{"compound": "C₇H₁₃Cl₂N", "space_group": "P2₁2₁2₁, #19", "system": "at 0.5 GPa", "method": "PET-OMAD-S+D3(BJ) (machine-learned potential)", "min. optical phonon freq. at Γ (imag. as negative) [cm-1]": 10.88}
{"compound": "Al₄TeSe₂S", "space_group": "P3m1, #156", "method": "SevenNet-l3i5+D3(BJ) (machine-learned potential)", "min. optical phonon freq. at Γ (imag. as negative) [cm-1]": 17.27}
{"compound": "AgFeSnSe₄", "space_group": "Imma, #74", "method": "PET-OMat-S (machine-learned potential)", "min. optical phonon freq. at Γ (imag. as negative) [cm-1]": 49.68}
{"compound": "C48H20Cl4", "space_group": "P-1", "system": "at 2 GPa", "method": "PET-MAD-S 1.6+D3(BJ) (machine-learned potential)", "min. optical phonon freq. at Γ (imag. as negative) [cm-1]": 49.46}
{"compound": "MnAg₂Sn", "space_group": "Fm-3m, #225", "method": "DFT-PBEsol", "min. optical phonon freq. at Γ (imag. as negative) [cm-1]": 103.8}
{"compound": "C₇H₇NO₂Se₄", "space_group": "P2₁/c, #14", "method": "rVV10", "min. optical phonon freq. at Γ (imag. as negative) [cm-1]": 10.03}
{"compound": "Ag₂Co₅Cu", "space_group": "Cmmm, #65", "method": "EAM (force field)", "min. optical phonon freq. at Γ (imag. as negative) [cm-1]": 69.38}
{"compound": "antiperovskite Fe₃CuN", "method": "PET-OMat-S (machine-learned potential)", "min. optical phonon freq. at Γ (imag. as negative) [cm-1]": 138.0}
{"compound": "Tl₂LiMnH₆", "space_group": "P-3m1, #164", "method": "PET-OMat-S (machine-learned potential)", "remark": "doubtful: it relaxed to a cell whose proportions differ from the given one's by over 8%", "min. optical phonon freq. at Γ (imag. as negative) [cm-1]": 34.15}
{"compound": "TiTaCo₅Pt", "space_group": "Pmm2, #25", "method": "PET-OMat-S (machine-learned potential)", "min. optical phonon freq. at Γ (imag. as negative) [cm-1]": 113.1}
{"compound": "CsNa₂P", "space_group": "Fm-3m, #225", "method": "PBEsol+D3", "min. optical phonon freq. at Γ (imag. as negative) [cm-1]": 83.90}
{"compound": "Ti₂Co₂Cu₂PbAl", "space_group": "P-4m2, #115", "method": "SevenNet-l3i5 (machine-learned potential)", "min. optical phonon freq. at Γ (imag. as negative) [cm-1]": 30.50}
{"compound": "C10H2F4O2S", "space_group": "P-1", "method": "rVV10", "min. optical phonon freq. at Γ (imag. as negative) [cm-1]": 48.09}
{"compound": "TaCoNi₂", "space_group": "Pmmn, #59", "method": "EAM (force field)", "min. optical phonon freq. at Γ (imag. as negative) [cm-1]": 110.6}
{"compound": "HfTa₂WC₃", "space_group": "R3m, #160", "method": "PET-OMat-S (machine-learned potential)", "min. optical phonon freq. at Γ (imag. as negative) [cm-1]": 71.37}
{"compound": "IrCo5Al6", "space_group": "Cmmm", "method": "SevenNet-l3i5 (machine-learned potential)", "min. optical phonon freq. at Γ (imag. as negative) [cm-1]": 115.3}